Calculated properties

Within LAK on r2SCAN geometries, a Zn atom (with a share of the trapped electrons; neighbours O at 1.95, 2.04 and 2.34 Å; nearest metal Ga at 2.41 Å; 2.73 Å from the defect) at interstitial H (charge -1; as a hydroxyl; nearest metals Zn at 2.2 Å, Ga at 2.5 Å, Zn at 2.5 Å, Zn at 2.7 Å and Ga at 3.0 Å) in amorphous gallium zinc oxide with an atomic Ga:Zn ratio of 1:1 (remark: such values missed their lab check; a learned potential made the glass; metals trap two of the electrons; the sign means little, as η is near 1) is found to have a ⁶⁷Zn NMR quadrupolar coupling parameter C_Q of 27.4 MHz and an EFG asymmetry parameter η of 0.94.
Within HSE06 on r2SCAN geometries, a Zn atom (bonded to 4 O; 2.40 Å from the defect) at interstitial H (charge +1; as a hydroxyl; nearest metals Ga at 2.3 Å, Zn at 2.4 Å, Zn at 2.4 Å, Ga at 2.7 Å and Ga at 3.0 Å) in amorphous mixed oxide of indium, gallium and zinc in the atomic proportions 1:4:1 (remark: such values missed their lab check; a learned potential made the glass; the sign means little, as η is near 1) is found to have a ⁶⁷Zn NMR quadrupolar coupling parameter C_Q of -29.5 MHz.
A Zn atom (bonded to 4 O; 3.04 Å from the defect) at interstitial H (charge -1; as H on metal; nearest metals Zn at 1.6 Å, Zn at 1.8 Å, Zn at 3.0 Å, Zn at 3.0 Å and Zn at 3.2 Å) in amorphous gallium zinc oxide with an atomic Ga:Zn ratio of 1:5 was studied in LAK on r2SCAN geometries (remark: such values missed their lab check; a learned potential made the glass; usually not the lowest form at this charge), where its ⁶⁷Zn NMR quadrupolar coupling parameter C_Q equals 33.3 MHz.
A Zn atom (neighbours O at 1.94, 2.02, 2.05 and 2.23 Å; H at 1.66 Å; nearest metal In at 2.90 Å; 1.66 Å from the defect) at an O vacancy holding two H (charge 0; as two H on metals; the missing O was bonded to 2 In and 1 Zn; nearest metals Zn at 1.8 Å, In at 1.9 Å, In at 2.4 Å, In at 3.1 Å and Zn at 3.6 Å) in amorphous indium zinc oxide with an atomic In:Zn ratio of 1:2 was studied in LAK on r2SCAN geometries (remark: such values missed their lab check; a learned potential made the glass), where its ⁶⁷Zn NMR quadrupolar coupling parameter C_Q equals -8.5 MHz and its EFG asymmetry parameter η equals 0.72.
A Zn atom (bonded to 4 O; 3.57 Å from the defect) at an O vacancy holding one H (charge +1; as H on metal; the missing O was bonded to 2 In and 2 Zn; nearest metals Zn at 1.9 Å, In at 2.1 Å, In at 2.2 Å, Zn at 2.3 Å and Zn at 3.0 Å) in amorphous indium zinc oxide with an atomic In:Zn ratio of 1:1 was studied in LAK on r2SCAN geometries (remark: such values missed their lab check; a learned potential made the glass), where its ⁶⁷Zn NMR quadrupolar coupling parameter C_Q equals 21.6 MHz.
Within HSE06 on r2SCAN geometries, a Zn atom (bonded to 3 O; to 4 O without the defect; 1.76 Å from the defect) at an O vacancy (charge 0; the missing O was bonded to 3 In and 1 Zn; nearest metals In at 1.7 Å, Zn at 1.8 Å, In at 2.1 Å, In at 2.6 Å and Zn at 3.5 Å) in amorphous mixed oxide of indium, gallium and zinc in the atomic proportions 2:1:2 (remark: such values missed their lab check; a learned potential made the glass; the sign means little, as η is near 1) is found to have a ⁶⁷Zn NMR quadrupolar coupling parameter C_Q of -14.2 MHz.
A Zn atom (bonded to 4 O; 3.72 Å from the defect) at an O vacancy (charge +2; the missing O was bonded to 4 Zn; nearest metals Zn at 2.2 Å, Zn at 2.6 Å, Zn at 2.8 Å, Ga at 3.1 Å and Zn at 3.3 Å) in amorphous gallium zinc oxide with an atomic Ga:Zn ratio of 1:2 was studied in r²SCAN (remark: such values missed their lab check; a learned potential made the glass; includes a lasting rearrangement of the glass), where its ⁶⁷Zn NMR quadrupolar coupling parameter C_Q equals 15.6 MHz and its EFG asymmetry parameter η equals 0.38.
A Zn atom (bonded to 5 O at 1.95 to 2.21 Å) in amorphous indium zinc oxide with an atomic In:Zn ratio of 1:5 (sample 6, generated by quenching, no defect introduced) was studied in HSE06 on r2SCAN geometries (remark: such values missed their lab check; a learned potential made the glass; the sign means little, as η is near 1), where its ⁶⁷Zn NMR quadrupolar coupling parameter C_Q equals 9.3 MHz.
A Zn atom (neighbours O at 1.89, 2.09 and 2.11 Å; H at 1.67 Å; nearest metal Ga at 2.70 Å; 1.67 Å from the defect) at an O vacancy holding one H (charge -1; as H on metal; the missing O was bonded to 2 Ga and 1 Zn; nearest metals Ga at 1.4 Å, Ga at 1.8 Å, Zn at 2.8 Å, Ga at 3.2 Å and Ga at 3.3 Å) in amorphous Ga-Zn oxide (Ga:Zn = 5:1) was studied in LAK on r2SCAN geometries (remark: such values missed their lab check; a learned potential made the glass; metals trap two of the electrons), where its ⁶⁷Zn NMR quadrupolar coupling parameter C_Q equals -26.8 MHz and its EFG asymmetry parameter η equals 0.24.
Within LAK on r2SCAN geometries, a Zn atom (neighbours O at 1.92, 1.92 and 1.93 Å; H at 1.70 Å; nearest metal In at 2.97 Å; 1.7 Å from the defect) at interstitial H (charge -1; as H on metal; nearest metals Zn at 1.7 Å, In at 1.9 Å, In at 2.3 Å, In at 3.1 Å and In at 3.4 Å) in amorphous In-Zn oxide (In:Zn = 5:1) (remark: such values missed their lab check; a learned potential made the glass; usually not the lowest form at this charge) is found to have a ⁶⁷Zn NMR quadrupolar coupling parameter C_Q of 19.1 MHz and an EFG asymmetry parameter η of 0.26.
Within r²SCAN, a Zn atom (bonded to 4 O; 3.56 Å from the defect) at an O vacancy with one H 2.0 Å away (charge -1; as H on metal; the missing O was bonded to 1 In and 2 Ga; the metals nearest to the vacant site are In at 1.5 Å, Ga at 2.0 Å, Ga at 2.6 Å, Zn at 3.3 Å and Ga at 3.4 Å) in amorphous In-Ga-Zn oxide (In:Ga:Zn = 2:3:1) (remark: such values missed their lab check; a learned potential made the glass; it may ionize in a larger cell; metals trap two of the electrons, and in HSE06 such forms are almost never as stable as charge +1) is found to have a ⁶⁷Zn NMR quadrupolar coupling parameter C_Q of -24.0 MHz and an EFG asymmetry parameter η of 0.44.
A Zn atom (bonded to 4 O at 1.95 to 2.10 Å) in amorphous mixed oxide of indium, gallium and zinc in the atomic proportions 5:1:3 (sample 6, generated by quenching, no defect introduced) was studied in r²SCAN (remark: such values missed their lab check; a learned potential made the glass), where its ⁶⁷Zn NMR quadrupolar coupling parameter C_Q equals 18.3 MHz and its EFG asymmetry parameter η equals 0.38.
A Zn atom (bonded to 4 O; 3.93 Å from the defect) at an O vacancy (charge 0; the missing O was bonded to 4 Zn; nearest metals Zn at 1.6 Å, Zn at 1.8 Å, Zn at 1.9 Å, Zn at 2.6 Å and Ga at 3.5 Å) in amorphous mixed oxide of indium, gallium and zinc in the atomic proportions 1:3:6 was studied in r²SCAN (remark: such values missed their lab check; a learned potential made the glass), where its ⁶⁷Zn NMR quadrupolar coupling parameter C_Q equals 28.8 MHz and its EFG asymmetry parameter η equals 0.18.
A Zn atom (bonded to 4 O; 3.82 Å from the defect) at interstitial H (charge +1; as a hydroxyl; nearest metals Zn at 2.4 Å, Zn at 2.5 Å, In at 2.6 Å, In at 2.9 Å and Zn at 2.9 Å) in amorphous indium zinc oxide with an atomic In:Zn ratio of 1:3 was studied in HSE06 on r2SCAN geometries (remark: such values missed their lab check; a learned potential made the glass; includes a lasting rearrangement of the glass), where its ⁶⁷Zn NMR quadrupolar coupling parameter C_Q equals 20.7 MHz.
A Zn atom (bonded to 4 O; 2.62 Å from the defect) at interstitial H (charge -1; as a hydroxyl; nearest metals Zn at 2.6 Å, In at 2.7 Å, In at 3.0 Å, In at 3.1 Å and In at 3.1 Å) in amorphous mixed oxide of indium, gallium and zinc in the atomic proportions 2:1:1 was studied in r²SCAN (remark: such values missed their lab check; a learned potential made the glass; metals trap two of the electrons, and in HSE06 such forms are almost never as stable as charge +1; includes a lasting rearrangement of the glass), where its ⁶⁷Zn NMR quadrupolar coupling parameter C_Q equals 18.3 MHz and its EFG asymmetry parameter η equals 0.79.
A Zn atom (bonded to 4 O; 3.53 Å from the defect) (the lower in coupling of 2 such) at an O vacancy (charge 0; the missing O was bonded to 3 In; nearest metals In at 1.9 Å, In at 2.0 Å, In at 2.6 Å, Ga at 2.7 Å and Ga at 3.2 Å) in amorphous mixed oxide of indium, gallium and zinc in the atomic proportions 2:1:3 was studied in HSE06 on r2SCAN geometries (remark: such values missed their lab check; a learned potential made the glass), where its ⁶⁷Zn NMR quadrupolar coupling parameter C_Q equals 25.5 MHz.
A Zn atom (bonded to 4 O; 3.91 Å from the defect) at interstitial H (charge -1; as H on metal; nearest metals In at 1.8 Å, In at 2.2 Å, Zn at 2.4 Å, Ga at 3.1 Å and Ga at 3.3 Å) in amorphous InGaZnO4 was studied in HSE06 on r2SCAN geometries (remark: such values missed their lab check; a learned potential made the glass; usually not the lowest form at this charge; includes a lasting rearrangement of the glass), where its ⁶⁷Zn NMR quadrupolar coupling parameter C_Q equals 25.6 MHz.
A Zn atom (bonded to 4 O; 2.35 Å from the defect) at an O vacancy (charge 0; the missing O was bonded to 1 In and 3 Zn; nearest metals Zn at 1.9 Å, In at 2.2 Å, Zn at 2.3 Å, Zn at 2.3 Å and In at 3.3 Å) in amorphous indium zinc oxide with an atomic In:Zn ratio of 2:1 was studied in r²SCAN (remark: such values missed their lab check; a learned potential made the glass; includes a lasting rearrangement of the glass), where its ⁶⁷Zn NMR quadrupolar coupling parameter C_Q equals 23.3 MHz and its EFG asymmetry parameter η equals 0.47.
A Zn atom (bonded to 4 O; 2.70 Å from the defect) at two interstitial H from a split H2 (charge 0; as one H on metal and a hydroxyl; the metals nearest to either H are Zn at 1.7 Å, Zn at 1.8 Å, In at 2.7 Å, Zn at 2.7 Å and Zn at 2.7 Å) in amorphous mixed oxide of indium, gallium and zinc in the atomic proportions 5:1:6 was studied in LAK on r2SCAN geometries (remark: such values missed their lab check; a learned potential made the glass), where its ⁶⁷Zn NMR quadrupolar coupling parameter C_Q equals 19.9 MHz.
Within LAK on r2SCAN geometries, a Zn atom (bonded to 4 O; 3.74 Å from the defect) at an O vacancy holding one H (charge -1; as H on metal; the missing O was bonded to 2 Ga and 1 Zn; nearest metals Ga at 1.5 Å, Ga at 1.7 Å, Zn at 2.3 Å, Ga at 3.2 Å and Ga at 3.3 Å) in amorphous mixed oxide of indium, gallium and zinc in the atomic proportions 1:3:2 (remark: such values missed their lab check; a learned potential made the glass; metals trap two of the electrons, and in HSE06 such forms are almost never as stable as charge +1) is found to have a ⁶⁷Zn NMR quadrupolar coupling parameter C_Q of -32.7 MHz.
Within r²SCAN, a Zn atom (bonded to 4 O at 1.90 to 2.02 Å) in amorphous mixed oxide of indium, gallium and zinc in the atomic proportions 1:1:4 (sample 5, generated by quenching, no defect introduced) (remark: such values missed their lab check; a learned potential made the glass) is found to have a ⁶⁷Zn NMR quadrupolar coupling parameter C_Q of 17.5 MHz and an EFG asymmetry parameter η of 0.69.
Within r²SCAN, a Zn atom (bonded to 4 O at 1.96 to 2.16 Å) in amorphous mixed oxide of indium, gallium and zinc in the atomic proportions 3:1:1 (sample 7, generated by quenching, no defect introduced) (remark: such values missed their lab check; a learned potential made the glass) is found to have a ⁶⁷Zn NMR quadrupolar coupling parameter C_Q of 14.3 MHz and an EFG asymmetry parameter η of 0.89.
A Zn atom (bonded to 4 O; 3.37 Å from the defect) at an O vacancy (charge +2; the missing O was bonded to 3 Ga; nearest metals Ga at 2.5 Å, Ga at 3.3 Å, Zn at 3.3 Å, Zn at 3.4 Å and Ga at 3.5 Å) in amorphous gallium zinc oxide with an atomic Ga:Zn ratio of 2:1 was studied in HSE06 on r2SCAN geometries (remark: such values missed their lab check; a learned potential made the glass; includes a lasting rearrangement of the glass; the sign means little, as η is near 1), where its ⁶⁷Zn NMR quadrupolar coupling parameter C_Q equals -15.7 MHz.
Within HSE06 on r2SCAN geometries, a Zn atom (neighbours O at 1.94, 1.98 and 2.08 Å; H at 1.66 Å; nearest metal Zn at 2.68 Å; 1.66 Å from the defect) at an O vacancy holding one H (charge +1; as H on metal; the missing O was bonded to 1 In and 2 Zn; nearest metals Zn at 1.9 Å, Zn at 1.9 Å, In at 2.8 Å, Ga at 3.2 Å and Ga at 3.4 Å) in amorphous mixed oxide of indium, gallium and zinc in the atomic proportions 1:1:2 (remark: such values missed their lab check; a learned potential made the glass) is found to have a ⁶⁷Zn NMR quadrupolar coupling parameter C_Q of 19.7 MHz and an EFG asymmetry parameter η of 0.60.
Within LAK on r2SCAN geometries, a Zn atom (bonded to 6 O; to 5 O without the defect; 2.61 Å from the defect) at interstitial H (charge -1; as a hydroxyl; nearest metals Zn at 2.4 Å, Zn at 2.6 Å, Ga at 2.7 Å, In at 2.7 Å and In at 3.0 Å) in amorphous mixed oxide of indium, gallium and zinc in the atomic proportions 3:2:1 (remark: such values missed their lab check; a learned potential made the glass; metals trap two of the electrons, and in HSE06 such forms are almost never as stable as charge +1; includes a lasting rearrangement of the glass) is found to have a ⁶⁷Zn NMR quadrupolar coupling parameter C_Q of -5.1 MHz.